Simulation summary

Compound  Symmetry  Case  Method  Remark  Result
4H-SiC  P63mc  B on C's site next to Cl on C's site, 4H polytype, charge +1, spin 1/2, on the hexagonal site of C and the quasi-cubic site of C, about Cs symmetry, nucleus: C with 4 Si at 1.88 Å, 4.36 Å from the atom with the most spin  r2SCAN on HSE06 geometries  -  spin density integrated over the atom's Voronoi cell 0.018 electrons
amorphous Ga-Zn oxide (Ga:Zn = 5:1)  -  Ga atom (bonded to 4 O at 1.83 to 1.85 Å) (the higher in coupling of 2 such), defect-free, quenched sample 6  LAK on r2SCAN geometries  such values missed their lab check; a learned potential made the glass; the sign means little, as η is near 1  ⁷¹Ga quadrupole coupling C_Q (eQV_zz/h) -14.8 MHz
HfSiO4  I41/amd  N on O's site next to P on Si's site, charge 0, Cs symmetry, local vibrational mode: the 2nd highest of 2, in a phonon gap  r2SCAN  may lie within the host's longitudinal optical band  kinetic energy distribution (KED) fraction for the P atom in the defect 0.25; kinetic energy distribution (KED) fraction for the N atom in the defect 0.24; kinetic energy distribution (KED) fraction for the most strongly contributing of 3 O atoms located 1.57 Å from the defect P 0.10; fraction of the mode's kinetic energy on an O atom 1.57 Å from the defect's P (2nd largest fraction among 3 such atoms) 0.10; kinetic energy distribution (KED) fraction for the 3rd most contributing of 3 O atoms located 1.57 Å from the defect P 0.07; polar angle θ of the displacement relative to c (defect P) 0 degrees
amorphous In-Zn-O with In:Zn = 2:1  -  96 O atoms, defect-free, melt-quenched sample 8  r2SCAN with semicore states  such values missed their lab check; a learned potential made the glass  all-site mean magnitude of C_Q (e²qQ/h) for ¹⁷O 2.82 MHz; mean absolute ¹⁷O quadrupolar coupling constant C_Q over the 23 sites coordinated by 3 metal atoms 4.49 MHz; mean absolute ¹⁷O quadrupolar coupling constant C_Q over the 73 sites coordinated by 4 metal atoms 2.30 MHz